Computed values

* BaNdSn2S6 (Pmc21), (010) surface, ending in S over S and Ba, from the bulk band edges: r2SCAN (remark: 4f levels left out) E_vac − E_VBM 5.55 eV
* hexagonal diamond Si (P63/mmc), (0001) surface, ending in Si over Si, from the bulk band edges: HSE06 E_vac − E_VBM 4.86 eV [experiment: Si (Fd-3m): ionisation energy = 5.35 eV]
* DyMn2O5(100) surface (Pbam), top layer 2 O, then Dy, from the bulk band edges: HSE06 (remark: 4f levels left out) E_vac − E_VBM 6.42 eV
* Mn2SnS4(010) surface (Cmmm), top layer SnS2, then Mn2S2, from the bulk band edges: r2SCAN E_vac − E_VBM 5.49 eV
* ordered Sr0.5Ca0.5Se(10-17) surface (R-3m), top layer a half layer of Sr, then Se, from the bulk band edges: r2SCAN+rVV10 E_vac − E_VBM 4.40 eV
* Nd3FeGaSe7(10-10) surface (P6_3), top layer a half layer of Fe, then Se, Se, Se, Nd, Nd, Se, GaSe, Nd, Se, Se, Se, Se, Nd, GaSe, Se, Nd, Nd, Se, Se, Se, 2 Fe and Se, from the bulk band edges: r2SCAN (remark: 4f levels left out) E_vac − E_VBM 5.06 eV
* Ba3Y2WO9(01-11) surface (P-3m1), top layer O, then Ba, from the bulk band edges: HSE06 E_vac − E_VBM 4.98 eV
* Sr2CaBi2(0001) surface (P-3m1), top layer Sr, then Bi, from the bulk band edges: r2SCAN+rVV10 E_vac − E_VBM 2.91 eV
* SrCaMgSbP(100) surface (Cmc2_1), top layer SrCaMgSbP, then SrCaMgSbP, from the bulk band edges: r2SCAN+rVV10 E_vac − E_VBM 3.84 eV
* La2Mn2O3Se2(103) surface (I4/mmm), top layer MnO, then Se, from the bulk band edges: r2SCAN E_vac − E_VBM 3.92 eV
* Ba6SrZr(BO3)6 (R-3), (02-21) surface, ending in 2 O over B, from the bulk band edges: HSE06 E_vac − E_VBM 6.63 eV
* C6H4Cl3CsN2O3(010) surface (P2_1/m), top layer O, then H, from the bulk band edges: r2SCAN+rVV10 E_vac − E_VBM 5.89 eV
* C4H6DyFO6 (C2/m), (001) surface, ending in 2 H over O and 2 O, from the bulk band edges: r2SCAN+rVV10 (remark: 4f levels left out) E_vac − E_VBM 6.95 eV
* BiSbSe3 (Pnma), (103) surface, ending in Se over Se, Se, BiSb (out of BiSbSe) and BiSbSe, from the bulk band edges: r2SCAN+rVV10 E_vac − E_VBM 5.41 eV
* La3Au3Bi4(100) surface (I-43d), top layer 2 Bi, then La2Au2, from the bulk band edges: r2SCAN+rVV10 E_vac − E_VBM 4.43 eV
* Cu2CdGeTe2Se2(11-1) surface (C2), top layer CuSe, then CuTe, from the bulk band edges: r2SCAN+rVV10 E_vac − E_VBM 5.38 eV
* γ-TaON(100) surface, top layer N, then Ta, from the bulk band edges: HSE06 E_vac − E_VBM 7.59 eV
* GaPO4 (C2221), (110) surface, ending in GaO over O, from the bulk band edges: r2SCAN E_vac − E_VBM 9.15 eV
* K3SmAs2S8(11-1) surface (C2/c), top layer a half layer of K, then a half layer of K, a half layer of K and 3 S, from the bulk band edges: HSE06 (remark: 4f levels left out) E_vac − E_VBM 4.94 eV
* Li3Sr2NbN4(011) surface (Pnnm), top layer Li, then Li and N, from the bulk band edges: HSE06 E_vac − E_VBM 3.39 eV
* δ-Y2Si2O7(010) surface (Pnma), top layer Y, then 2 O, from the bulk band edges: r2SCAN E_vac − E_VBM 4.51 eV
* NiVO3 (P-1), (001) surface, ending in Ni over 3 O, from the bulk band edges: r2SCAN+U E_vac − E_VBM 4.46 eV
* NaNpO2(CO3) (Pmn2_1), (010) slab, top layer NaO2, then O, from the bulk band edges: HSE06 E_vac − E_VBM 5.47 eV
* CaZn3(CO3)4 (R32), (10-11) surface, ending in O over O and C, from the bulk band edges: r2SCAN E_vac − E_VBM 6.69 eV
* BiCuOSe (P4/nmm), (101) surface, ending in Se over CuO, from the bulk band edges: HSE06 E_vac − E_VBM 5.52 eV
* SrSnTeO6(2-1-12) surface (P312), top layer O, then O and SrSnTeO2, from the bulk band edges: r2SCAN E_vac − E_VBM 7.13 eV
* Rb2PuO2Cl4 (C2/m), (110) surface, ending in Cl over Rb, from the bulk band edges: r2SCAN+rVV10 E_vac − E_VBM 6.37 eV
* BaS2O7 (P-1), (101) surface, ending in O over O, from the bulk band edges: HSE06 E_vac − E_VBM 9.03 eV
* SrMn2Sb2(10-11) surface (P-3m1), top layer Mn, then Sb, from the bulk band edges: HSE06 E_vac − E_VBM 3.78 eV
* BeSiSb2(001) surface (I-42d), top layer a half layer of Sb, then BeSi, from the bulk band edges: r2SCAN+rVV10 E_vac − E_VBM 4.73 eV
* vacancy-ordered double perovskite Cs2HfI6(111) surface, top layer CsI3, then Hf, from the bulk band edges: HSE06 E_vac − E_VBM 6.09 eV
* calcium ferrite-type SrIn2O4(001) surface, top layer O, then O and Sr, from the bulk band edges: r2SCAN E_vac − E_VBM 6.02 eV